{"formula": "intermetallic Ti4CoNi3", "sg": "No. 8", "case": "Cm site ordering, fraction of unlike pairs = 25%", "xc": "PBEsol", "density of states within about 0.4 eV of the Fermi energy [states/eV per atom]": 0.845, "ΔE relative to the Cm ordered structure (50% unlike pairs) [meV per atom]": -4.794}
{"formula": "LaCoGe (lanthanum cobalt germanide)", "sg": "No. 129", "case": "moments aligned ferromagnetically", "xc": "vdW-DF-cx", "density of states within about 0.4 eV of the Fermi energy [states/eV per atom]": 0.782, "spin polarization near the Fermi level [%]": 10.33, "maximum site-projected spin moment [Bohr magnetons]": 0.409}
{"formula": "Hf5CrN6 (hafnium chromium nitride)", "sg": "No. 12", "xc": "vdW-DF2", "remark": "not the ground state", "density of states within about 0.4 eV of the Fermi energy [states/eV per atom]": 0.377, "spin polarization near the Fermi level [%]": -2.09, "maximum site-projected spin moment [Bohr magnetons]": 1.919}
{"formula": "Ge4MoNb4TaZr2", "sg": "No. 107", "xc": "HSE06", "density of states within about 0.4 eV of the Fermi energy [states/eV per atom]": 0.435}
{"formula": "LaY3Ag4O4 (lanthanum yttrium silver oxide)", "sg": "No. 107", "case": "biaxial ε∥ = +2%, (100) plane", "xc": "HSE06", "density of states within about 0.4 eV of the Fermi energy [states/eV per atom]": 0.184}
{"formula": "FeAl5Cd", "sg": "Ama2", "xc": "LDA", "density of states within about 0.4 eV of the Fermi energy [states/eV per atom]": 0.339}
{"formula": "TiCr6Ge6 (titanium chromium germanide)", "sg": "No. 191", "xc": "SCAN", "density of states within about 0.4 eV of the Fermi energy [states/eV per atom]": 0.777}
{"formula": "Pb2SnSi3C6", "sg": "P1", "xc": "r2SCAN+rVV10+SOC", "density of states within about 0.4 eV of the Fermi energy [states/eV per atom]": 0.091}
{"formula": "HfSe2SnTe2", "sg": "No. 156", "case": "under an applied pressure of 1.5 GPa", "xc": "MS2", "density of states within about 0.4 eV of the Fermi energy [states/eV per atom]": 0.247}
{"formula": "intermetallic La2CoIn8", "sg": "No. 123", "xc": "LDA", "density of states within about 0.4 eV of the Fermi energy [states/eV per atom]": 0.508}
{"formula": "Cu4HfSi8Ti2Zr", "sg": "No. 107", "case": "+3% shear, axes [110] and [001]", "xc": "PBEsol", "density of states within about 0.4 eV of the Fermi energy [states/eV per atom]": 0.401, "strain energy Es [meV per atom]": 4.758, "shear stress σs [GPa]": 3.596}
{"formula": "intermetallic HfMn2Hg3", "sg": "No. 123", "xc": "HLE17", "density of states within about 0.4 eV of the Fermi energy [states/eV per atom]": 0.661, "maximum site-projected spin moment [Bohr magnetons]": 4.148}